{"compound": "ScCrTeO6", "space_group": "No. 163", "system": "at 600 K", "method": "r2SCAN+U", "size of cubic forces relative to harmonic forces in per cent for classical thermal motion": 18, "percent 4-phonon contribution to τ⁻¹ of heat-carrying phonons": 5, "tunnelling contribution as a percentage of thermal conductivity": 7}
{"compound": "Sr6CdHf(BO3)6", "space_group": "No. 148", "system": "at 300 K", "method": "r²SCAN", "size of cubic forces relative to harmonic forces in per cent for classical thermal motion": 14, "percent 4-phonon contribution to τ⁻¹ of heat-carrying phonons": 11, "tunnelling contribution as a percentage of thermal conductivity": 27}